DFT results

[r²SCAN+rVV10] Hf1 Pt1 S3 Se3 Sn1 (P1, #1) (remark: doubtful: the cell and its end members may not have kept one structure): alloy formation enthalpy from the P312 parent compounds HfSnPtS6 and HfSnPtSe6 = -1.326 meV/atom
[DFT (r2SCAN)] HfSnPtSe5S (P1) (remark: doubtful: it includes the strain energy of another functional's geometry): alloy formation enthalpy from the P312 parent compounds HfSnPtS6 and HfSnPtSe6 = -3.208 meV/atom